Calculated properties

| compound | symmetry | functional | result |
|---|---|---|---|
| Y4Sc2C3 | C2/m | DFT (r2SCAN) | formation energy -0.50 eV/atom |
| TiNb2C2 | Immm | DFT (r2SCAN) | density of states within about 0.2 eV of the Fermi level 0.446 states/eV per atom |
| Mg₄RhCu | P4/mmm, #123 | DFT (r2SCAN) | formation energy -0.24 eV/atom |
| ordered Hg₀.₁₂₅Zn₀.₈₇₅Te | P3m1, #156 | PET-MAD-S 1.6 (machine-learned potential) | lowest optical phonon at the zone centre (negative if imaginary) 17.90 cm⁻¹; mean lattice thermal conductivity at 300 K 4.624 W/(m K); lattice thermal conductivity across the c axis at 300 K 5.682 W/(m K); lattice thermal conductivity along the c axis at 300 K 2.507 W/(m K); mean lattice thermal conductivity at 300 K with a single isotope of each element 4.781 W/(m K) |